Q: What does r²SCAN give for monoclinic Mn$_{2}$P$_{3}$ (C2/m)?
A: The C$_{46}$ is -8.9 GPa.

Q: What does r²SCAN give for the 119Sn Mössbauer spectrum of orthorhombic BaSrSnGe (Amm2)?
A: The isomer shift (IS) at the Sn site relative to CaSnO$_{3}$ or SnO$_{2}$ is 1.97 mm/s, the quadrupole splitting ΔE$_{Q}$ of Sn is 1.68 mm/s, the principal component of the electric field gradient at the tin site is -18.6 ×10²¹ V/m² and the η$_{Q}$(Sn) is 0.76.

Task: estimate the r2SCAN+rVV10 shifted to the HSE06 gap result for monoclinic CsRb$_{2}$LaBr$_{6}$ (P2$_{1}$/c).
Answer: photon energy hν at the 1 per micron onset of direct absorption 5.81 eV, calculated energy difference ΔE (absorption onset minus band gap) 0.10 eV, photon energy hν at the 10 per micron onset of direct absorption 5.90 eV, direct-transition absorption coefficient α(589 nm) 0.00 per μm and η$_{max}$ of an ideal 0.5 μm thick solar cell (direct transitions only) 0.0 %

Task: estimate the r²SCAN result for tetragonal Cu$_{2}$PdGa (P4/mmm).
Answer: Pd quadrupolar coupling constant C$_{Q}$ (absolute value) 105 MHz, highest ν$_{NQR}$(Pd) 31.4 MHz, principal component of the electric field gradient at the gallium site 2.10 ×10²¹ V/m², η$_{Q}$(Ga) 0.00, Ga quadrupolar coupling constant C$_{Q}$ (absolute value) 8.68 MHz and highest ν$_{NQR}$(Ga) 4.34 MHz

Task: estimate the r2SCAN+rVV10 result for triclinic C$_{34}$H$_{22}$N$_{2}$S$_{6}$ (P-1).
Answer: energy offset between the first and second valence bands 0.17 eV

Q: What does r²SCAN give for orthorhombic TiMn$_{6}$Al$_{5}$ (Immm)?
A: The average Bader charge of Ti is 1.06 e, the average Bader charge of Mn is -0.53 e and the average Bader charge of Al is 0.43 e.

Q: What does r²SCAN give for monoclinic Fe$_{2}$GeP (P2$_{1}$/c)?
A: The bulk modulus B is 145 GPa.

Task: estimate the r²SCAN result for Hf4CoP (P4/mcc).
Answer: average Bader charge of Hf 0.87 e, average Bader charge of Co -1.83 e and average Bader charge of P -1.63 e

Q: What does r²SCAN give for tetragonal La$_{4}$Sn$_{2}$N (I4/mmm)?
A: The C$_{11}$ is 120 GPa, the C$_{12}$ is 28.9 GPa, the C$_{13}$ is 41.8 GPa, the C$_{33}$ is 101 GPa, the C$_{44}$ is 22.0 GPa and the C$_{66}$ is 38.9 GPa.

Task: estimate the r²SCAN result for hexagonal Sr$_{3}$(BO$_{3}$)P (P6$_{3}$/mmc).
Answer: electron density-of-states effective mass 0.37 m_0, N$_{c}$ at 300 K 5.6e+18 per cm³, energy separation to the next conduction band 0.21 eV, effective mass of holes 1.2 m_0, hole density-of-states effective mass 6.7 m_0 and effective density of states in the valence band at 300 K 4.4e+20 per cm³

Q: What does r²SCAN give for SrMgSi (P63/mmc)?
A: The principal component of the electric field gradient at the strontium site is -0.60 ×10²¹ V/m², the η$_{Q}$(Sr) is 0.00, the Sr quadrupolar coupling constant C$_{Q}$ (absolute value) is 4.41 MHz, the highest ν$_{NQR}$(Sr) is 0.735 MHz, the principal component of the electric field gradient at the magnesium site is 3.73 ×10²¹ V/m² and the η$_{Q}$(Mg) is 0.00.

Q: What does r²SCAN give for monoclinic Sc$_{4}$CSeS$_{2}$ (P2/m)?
A: The real relative permittivity (n² − k²) at 633 nm is 4.2 and the imaginary permittivity ε″ at 633 nm is 4.4.

Q: What does r²SCAN give for cubic ZrFeIrIn (F-43m)?
A: The number of electrons in occupied 5s states per In atom is 1.1, the occupied In 5s band centre relative to E$_{F}$ is -6.89 eV, the number of electrons in occupied 5p states per In atom is 2.5 and the occupied In 5p band centre relative to E$_{F}$ is -3.38 eV.

Task: estimate the r²SCAN result for tetragonal LaYB$_{12}$ (P4/mmm).
Answer: bulk modulus B 180 GPa

Q: What does r²SCAN give for TiNi9Ge2 (P4/mmm)?
A: The unscreened Drude plasma frequency ħω_p is 2.08 eV, the minimum Drude plasma frequency over polarization directions is 1.99 eV, the lowest bulk plasmon energy is 17.35 eV, the plasmonic quality factor −ε$_{1}$/ε$_{2}$ at 633 nm is 0.38, the total solar absorptance of an opaque surface is 35 % and the luminous transmittance of a 10 nm thick film is 17 %.

Q: What does r²SCAN give for tetragonal Ba$_{2}$NiPd$_{3}$Sn$_{4}$ (P-4m2)?
A: The principal component of the electric field gradient at the barium site is 1.09 ×10²¹ V/m², the η$_{Q}$(Ba) is 0.76, the Ba quadrupolar coupling constant C$_{Q}$ (absolute value) is 6.24 MHz, the highest ν$_{NQR}$(Ba) is 3.41 MHz and the principal component of the electric field gradient at the nickel site is -0.02 ×10²¹ V/m².

Task: estimate the r2SCAN+rVV10 result for cubic GeTe.
Answer: mean Bader basin volume V$_{Bader}$ of Ge 20.1 Å3 and mean Bader basin volume V$_{Bader}$ of Te 32.4 Å3

Task: estimate the HSE06 result for triclinic C$_{2}$H$_{18}$F$_{6}$N$_{8}$O$_{2}$Si (P-1).
Answer: calculated bandgap 6.83 eV

Task: estimate the r²SCAN result for BePuO4(OH) (C2/c).
Answer: magnitude of the Pu spin magnetic moment with spin-orbit coupling 0.94 Bohr magnetons

Task: estimate the r2SCAN+rVV10 result for AgSCl (Cm).
Answer: principal component of the electric field gradient at the silver site 6.78 ×10²¹ V/m², η$_{Q}$(Ag) 0.40, principal component of the electric field gradient at the sulfur site 12.6 ×10²¹ V/m², η$_{Q}$(S) 0.21, S quadrupolar coupling constant C$_{Q}$ (absolute value) 21.2 MHz and highest ν$_{NQR}$(S) 10.7 MHz

Task: estimate the r2SCAN+rVV10 result for monoclinic BaLaGaSe$_{4}$ (P2$_{1}$/m).
Answer: volume 28.7 Å3/atom

Q: What does r2SCAN+U give for perovskite YFeO$_{3}$?
A: The shear modulus is 91.0 GPa, the elastic modulus is 236 GPa, the Poisson ratio is 0.30, the mass density is 5.67 g/cm^3, the bulk modulus −V(∂P/∂V) is 193 GPa and the elastic anisotropy (universal index) is 0.12.
Measurements on it find a density of 5.667 g/cm³ (perovskite, from unit-cell volume).

Q: What does r2SCAN with spin–orbit coupling give for orthorhombic Nb$_{2}$CoRh$_{5}$ (Amm2)?
A: The Co orbital moment for magnetization along the b axis is 0.059 Bohr magnetons and the Co orbital magnetic moment (spin quantization axis along c) is 0.062 Bohr magnetons.

Task: estimate the r²SCAN result for orthorhombic CoAl$_{3}$ (Pnma).
Answer: number of electrons in occupied 3d states per Co atom 8.1, occupied Co 3d band centre relative to E$_{F}$ -2.06 eV, number of electrons in occupied 3p states per Al atom 2.2 and occupied Al 3p band centre relative to E$_{F}$ -4.25 eV